DFT results

| compound | theory | d(Ti–N) in the adsorbate [angstrom] | d(N–H) in the adsorbate [angstrom] |
|---|---|---|---|
| Ti(HI)(NH)I adsorbed on N/Ti-terminated TiN(100) | rev-vdW-DF2 | 1.80 | 1.02 |